DFT results

tetravanadium heptoxide (V4O7) (P-1, no. 2), transition: Curie | HSE06 fit to orders | Curie-Weiss temperature from HSE06 energy mapping 34 K; vs experimental value: Curie-Weiss temperature -20 K (fit above the metal-insulator transition)
Ti4Hg2N (Fd-3m, no. 227), (3 3 1) slab | DFT-PBEsol | γ_surf 1.55 J/m²
C2H4O2SeS (Pc, no. 7) | r2SCAN+rVV10 | net magnetic moment μ 0.00 μ_B/atom
AgCuCdSiSe4 (I-4, no. 82) | r2SCAN+rVV10 | volumetric mass density 5.52 g/cm3 | energy relative to competing phases 7 meV per atom | cohesive energy (E_coh) 3.47 eV atom⁻¹
YSc3O6 (P21/m, no. 11) | DFT-r2SCAN | volumetric mass density 4.62 g/cm3 | energy relative to competing phases 43 meV per atom | cohesive energy (E_coh) 7.13 eV atom⁻¹
ZrIn15As16 (I-42m, no. 121) | r2SCAN+rVV10 (remark: the magnetic order is undecided) | maximum magnetic moment on an individual atom 0.39 μ_B | saturation magnetisation μ_0M_s 0.01 T | absolute DOS spin polarization at EF 86 % | lowest energy among non-FM spin configurations, referenced to FM 0.0 meV per magnetic atom
rock-salt SnTe (Fm-3m) | r2SCAN+rVV10 | volumetric mass density 6.46 g/cm3 | energy relative to competing phases -39 meV per atom | cohesive energy (E_coh) 3.27 eV atom⁻¹ | N(EF) 0.00 per eV per atom; vs experimental value: density 6.445 g/cm³ (cubic, 298 K), cohesive energy 568 kJ/mol (heats of formation)
manganese(II) selenate (MnSeO4) (Pnma, no. 62), (1 0 0) slab | HSE06, as a correction to r2SCAN+U+rVV10 (remark: about 0.9 eV more on a face of like energy; a learned potential puts a cut that couldn't be used 0.15 J/m² lower) | HSE06 ionisation potential (IP) 7.16 eV | depth of the HSE06 conduction band edge below the vacuum level at the most stable surface 3.53 eV
TiVC (I-42d, no. 122), (1 1 2) slab | DFT-PBEsol | γ_surf 3.04 J/m²
Mg7NiO8 (P4/mmm), neutral O vacancy, O-rich | r2SCAN+U | ΔEf 6.05 eV
ZrMoO5 (C2/c, no. 15) | DFT-HSE06 | calculated bandgap energy 3.64 eV
ScNbC2 (R-3m, no. 166), (10-14) slab | DFT-r2SCAN (remark: on (10−14), next to C and Sc) | activation barrier Ea for H2(ads) dissociation calculated with the r2SCAN functional 0.66 eV | Ea(H2(g) dissociative adsorption, r2SCAN) 0.523 eV | r2SCAN transition-state energy for H2 dissociation 0.52 eV